SnGePb₄ (P3m1); HSE06; density of states within about 0.4 eV of the Fermi level 0.201 states/eV per atom; shear modulus (Hill average) 12.23 GPa; Young's modulus (Hill average) 32.80 GPa; elastic constant C11 51.03 GPa; elastic constant C12 21.86 GPa; elastic constant C13 27.57 GPa
TiO₃ (R-3m); r2SCAN+SOC; density of states within about 0.4 eV of the Fermi level 0.417 states/eV per atom; largest spin moment on one atom 0.660 μB; largest orbital moment on one atom, in size 0.002 μB